{"compound": "S₅SeSr₆", "space_group": "C2/m", "method": "DFT-PBEsol", "average volume per atom [Å3/atom]": 27.1}
{"compound": "Al₂BiSb", "system": "(110)-oriented slab, approx. thickness 9 Å, As instead of the outermost Bi", "method": "HLE17", "ionization potential [eV]": 5.99}